DFT results

Calculations on a Zn atom (bonded to 5 O; 2.75 Å from the defect) at interstitial H (charge -1; as H on metal; nearest metals In at 1.8 Å, Ga at 2.5 Å, Zn at 2.7 Å, In at 3.0 Å and Ga at 3.1 Å) in amorphous indium gallium zinc oxide with an atomic ratio of In:Ga:Zn = 3:2:1 with r2SCAN (remark: such values missed their lab check; a learned potential made the glass; usually not the lowest form at this charge) yield a ⁶⁷Zn NQCC (C_Q) of -22.8 MHz and an EFG tensor asymmetry of 0.64. With r2SCAN, we obtain for a Zn atom (bonded to 4 O at 1.94 to 2.03 Å) in amorphous indium gallium zinc oxide with an atomic ratio of In:Ga:Zn = 1:3:6 (quenched structure 8, no defects) (remark: such values missed their lab check; a learned potential made the glass) a ⁶⁷Zn NQCC (C_Q) of 20.1 MHz and an EFG tensor asymmetry of 0.60. Calculations on a Zn atom (bonded to 4 O; 2.15 Å from the defect) at an O vacancy (charge +2; the missing O was bonded to 2 In and 2 Zn; nearest metals Zn at 2.2 Å, Zn at 2.7 Å, In at 2.8 Å, In at 3.0 Å and Zn at 3.1 Å) in indium zinc oxide (amorphous, 1 In per 2 Zn) with HSE06 on r2SCAN geometries (remark: such values missed their lab check; a learned potential made the glass) yield a ⁶⁷Zn NQCC (C_Q) of 35.0 MHz. Calculations on a Zn atom (bonded to 4 O; 3.98 Å from the defect) at an O vacancy (charge 0; the missing O was bonded to 5 Zn; nearest metals Zn at 1.9 Å, Zn at 2.0 Å, Zn at 2.1 Å, Zn at 2.4 Å and Zn at 2.6 Å) in amorphous Ga-Zn oxide (Ga:Zn = 1:5) with HSE06 on r2SCAN geometries (remark: such values missed their lab check; a learned potential made the glass; the sign means little, as η is near 1) yield a ⁶⁷Zn NQCC (C_Q) of 25.2 MHz. With LAK on r2SCAN geometries, we obtain for a Zn atom (bonded to 3 O and 1 H; to 4 O without the defect; 1.69 Å from the defect) at an O vacancy with one H 3.9 Å away (charge -1; as H on metal; the missing O was bonded to 4 Zn; the metals nearest to the vacant site are Zn at 1.6 Å, Zn at 1.8 Å, Zn at 1.9 Å, Zn at 2.1 Å and Zn at 2.9 Å) in gallium zinc oxide (amorphous, 1 Ga per 2 Zn) (remark: such values missed their lab check; a learned potential made the glass; it may ionize in a larger cell; metals trap two of the electrons, and in HSE06 such forms are almost never as stable as charge +1) a ⁶⁷Zn NQCC (C_Q) of 20.0 MHz. With LAK on r2SCAN geometries, we obtain for a Zn atom (neighbours O at 1.97, 2.04, 2.06 and 2.37 Å; H at 1.78 Å; nearest metal Zn at 2.98 Å; 1.78 Å from the defect) at an O vacancy holding two H (charge +2; as one H on metal and a hydroxyl; the missing O was bonded to 2 In and 2 Zn; nearest metals In at 1.9 Å, Zn at 2.1 Å, Zn at 2.2 Å, Ga at 3.1 Å and In at 3.2 Å) in amorphous In-Ga-Zn oxide (In:Ga:Zn = 1:1:4) (remark: such values missed their lab check; a learned potential made the glass) a ⁶⁷Zn NQCC (C_Q) of 8.4 MHz and an EFG tensor asymmetry of 0.80. Calculations on a Zn atom (bonded to 5 O at 1.96 to 2.22 Å) in indium zinc oxide (amorphous, 1 In per 5 Zn) (quenched structure 3, no defects) with HSE06 on r2SCAN geometries (remark: such values missed their lab check; a learned potential made the glass) yield a ⁶⁷Zn NQCC (C_Q) of -23.2 MHz. With r2SCAN, we obtain for a Zn atom (neighbours O at 2.05, 2.10, 2.12 and 2.14 Å; H at 1.74 Å; nearest metal Ga at 2.87 Å; 1.74 Å from the defect) at interstitial H (charge -1; as H on metal; nearest metals Zn at 1.7 Å, Zn at 2.0 Å, In at 2.4 Å, In at 2.8 Å and Ga at 3.6 Å) in amorphous indium gallium zinc oxide with an atomic ratio of In:Ga:Zn = 2:3:1 (remark: such values missed their lab check; a learned potential made the glass; usually not the lowest form at this charge; includes a lasting rearrangement of the glass) a ⁶⁷Zn NQCC (C_Q) of 12.8 MHz and an EFG tensor asymmetry of 0.59. Calculations on a Zn atom (bonded to 4 O; to 5 O without the defect; 2.27 Å from the defect) at an O vacancy (charge +2; the missing O was bonded to 2 In, 1 Ga and 1 Zn; nearest metals Zn at 2.3 Å, In at 2.5 Å, In at 2.7 Å, Ga at 2.9 Å and In at 3.1 Å) in amorphous indium gallium zinc oxide with an atomic ratio of In:Ga:Zn = 3:1:1 with r2SCAN (remark: such values missed their lab check; a learned potential made the glass) yield a ⁶⁷Zn NQCC (C_Q) of 18.6 MHz and an EFG tensor asymmetry of 0.73. With HSE06 on r2SCAN geometries, we obtain for a Zn atom (bonded to 3 O; 3.77 Å from the defect) at an O vacancy holding two H (charge +2; as one H on metal and a hydroxyl; the missing O was bonded to 3 In and 1 Zn; nearest metals In at 2.1 Å, In at 2.1 Å, Zn at 2.5 Å, In at 2.6 Å and Zn at 3.2 Å) in amorphous indium gallium zinc oxide with an atomic ratio of In:Ga:Zn = 2:1:3 (remark: such values missed their lab check; a learned potential made the glass) a ⁶⁷Zn NQCC (C_Q) of 51.3 MHz. Calculations on a Zn atom (bonded to 4 O at 1.93 to 2.11 Å) in indium zinc oxide (amorphous, 5 In per 1 Zn) (quenched structure 5, no defects) with HSE06 on r2SCAN geometries (remark: such values missed their lab check; a learned potential made the glass) yield a ⁶⁷Zn NQCC (C_Q) of 14.0 MHz. Calculations on a Zn atom (bonded to 3 O; to 4 O without the defect; 1.87 Å from the defect) at an O vacancy (charge 0; the missing O was bonded to 4 Zn; nearest metals Zn at 1.6 Å, Zn at 1.8 Å, Zn at 1.9 Å, Zn at 2.1 Å and Zn at 3.5 Å) in indium zinc oxide (amorphous, 1 In per 3 Zn) with r2SCAN (remark: such values missed their lab check; a learned potential made the glass) yield a ⁶⁷Zn NQCC (C_Q) of 15.6 MHz and an EFG tensor asymmetry of 0.68. Calculations on a Zn atom (bonded to 5 O at 1.91 to 2.22 Å) in amorphous indium gallium zinc oxide with an atomic ratio of In:Ga:Zn = 2:1:2 (quenched structure 6, no defects) with HSE06 on r2SCAN geometries (remark: such values missed their lab check; a learned potential made the glass) yield a ⁶⁷Zn NQCC (C_Q) of 28.7 MHz. Calculations on a Zn atom (bonded to 4 O; 3.81 Å from the defect) at an O vacancy (charge +2; the missing O was bonded to 3 In and 1 Zn; nearest metals In at 2.0 Å, Zn at 2.4 Å, In at 2.5 Å, In at 2.6 Å and Zn at 3.2 Å) in indium zinc oxide (amorphous, 2 In per 1 Zn) with HSE06 on r2SCAN geometries (remark: such values missed their lab check; a learned potential made the glass) yield a ⁶⁷Zn NQCC (C_Q) of -21.8 MHz. Calculations on a Zn atom (bonded to 4 O; 2.96 Å from the defect) at interstitial H (charge -1; as a hydroxyl; nearest metals Zn at 2.5 Å, Zn at 2.6 Å, Zn at 3.0 Å, Ga at 3.0 Å and Zn at 3.2 Å) in gallium zinc oxide (amorphous, 1 Ga per 1 Zn) with HSE06 on r2SCAN geometries (remark: such values missed their lab check; a learned potential made the glass; metals trap two of the electrons) yield a ⁶⁷Zn NQCC (C_Q) of 11.8 MHz. With HSE06 on r2SCAN geometries, we obtain for a Zn atom (bonded to 4 O and 1 H; to 4 O without the defect; 2.21 Å from the defect) at an O vacancy holding one H (charge -1; as H on metal; the missing O was bonded to 1 In, 1 Ga and 2 Zn; nearest metals Ga at 1.7 Å, Zn at 1.9 Å, In at 2.1 Å, Zn at 2.2 Å and Zn at 3.4 Å) in InGaZnO4 (amorphous, quench rate = 270 K/ps) (remark: such values missed their lab check; a learned potential made the glass; metals trap two of the electrons, and in HSE06 such forms are almost never as stable as charge +1) a ⁶⁷Zn NQCC (C_Q) of 20.4 MHz.